* TaGaSeCl4 (space group C2), -1% uniaxial strain along [100]: rVV10 (remark: without LO-TO splitting) maximum zone-center phonon frequency (no LO-TO splitting) 346 cm-1
* MgNiY2 (space group P4/mmm, No. 123): r2SCAN volume per atom 23 Å3/atom
* AlBaZn3 (space group I4mm, No. 107): LDA (remark: doubtful: it includes the strain energy of another functional's geometry) formation energy per atom -0.2 eV/atom
* RbZnBi (space group P-6m2): PBEsol volume per atom 35 Å3/atom
* Ba2GaO6Ta (space group Fm-3m, No. 225): PBEsol lowest optical phonon frequency at Γ (imaginary shown as negative) 126.1 cm-1, average electronic part of the relative permittivity 4.890, lattice thermal conductivity at room temperature, averaged over x, y and z 7.421 W/(m K), mean phonon thermal conductivity κph at room temperature, excluding phonon-isotope scattering 7.450 W/(m K), long-wavelength index of refraction (isotropic average) 2.211, extraordinary minus ordinary refractive index 0.000
* Cu2Pd2Sn (space group I4mm, No. 107), using the Au2Cu2Sn cell parameters: HSE06 lowest optical phonon frequency at Γ (imaginary shown as negative) 59.76 cm-1
* GaTa3 (space group P4/mmm, No. 123): GAM calculated band gap 0.0 eV
* GePd5 (space group C2/m, No. 12): PBEsol (remark: without LO-TO splitting) maximum zone-center phonon frequency (no LO-TO splitting) 245 cm-1
* BGa3P4 (space group R3m, No. 160), pressure: 20 GPa: EV93 calculated band gap 0.7 eV
* CsRbHOCl (space group P1), -0.75% biaxial strain in the (001) plane: r2SCAN calculated band gap 3.8 eV
* AuInZr (space group F-43m, No. 216), -1.5% (111) biaxial strain: LDA (VWN) calculated minimum direct energy gap 0.433 eV
* PbSn3Se4 (space group Cmmm): r2SCAN formation energy per atom -0.5 eV/atom
* BaCuGe (space group P63/mmc, No. 194): r2SCAN volume per atom 26 Å3/atom
* BLaRh2Zn2 (space group P4/mmm, No. 123): MACE-MPA-0 (machine-learned potential) volume per atom 17 Å3/atom
* Sr2AgMg (space group Amm2), on the lattice of Sr2AgZn: PBEsol electronic DOS in a window of about ±0.2 eV centered on the Fermi energy 0.714 states/eV per atom, Fermi velocity averaged over the Fermi surface 4.066 10⁵ m/s, isotropically averaged Drude plasma energy 3.654 eV, ρ0λ averaged over transport directions 20.40 10⁻¹⁶ Ω m²
* Mg3Se4Zn (space group Amm2, No. 38), +2% (010) biaxial strain: PBEsol static dielectric constant κ 8
* GeS2 (space group I-42d, No. 122), +2.4% biaxial strain parallel to (110), zero out-of-plane strain: PBEsol (remark: without LO-TO splitting) maximum zone-center phonon frequency (no LO-TO splitting) 387 cm-1
* BN (space group P-6m2, No. 187), -4.5% [1-100] uniaxial strain: GFN1-xTB (tight binding) total energy per atom referenced to zero strain 47.52 meV per atom, σ_uniaxial (tensile > 0) -36.83 GPa
* HNSr (space group I4mm, No. 107): HSE06 calculated band gap 3.0 eV
* N2SiZn (space group R-3m, No. 166), +0.5% [11-20] uniaxial strain: r2SCAN lattice parameter c 14.90 Å, mass density 5.872 g/cm³, mean distance to the closest neighbouring atom 1.981 Å, shortest bond length from Si to its first coordination sphere 1.910 Å, maximum first-shell Si–neighbour separation r_max 1.921 Å, mean lateral strain ε_lat -0.102 %
* Ge2S7Se3Sn3 (space group P3m1, No. 156): HSE06+D3(BJ) calculated minimum direct energy gap 1.453 eV, directionally averaged hole effective mass (harmonic mean) 0.494 m_0
* Ag2InBS4 (space group I-4), +3% biaxial strain in the (001) plane: r2SCAN volume per atom 21 Å3/atom
* Cs2CuF6K double perovskite, -0.8% (111) biaxial strain: HSE06 (remark: without LO-TO splitting) maximum zone-center phonon frequency (no LO-TO splitting) 496 cm-1
* AuHf2Ni (space group P4mm, No. 99): PBEsol K0 153 GPa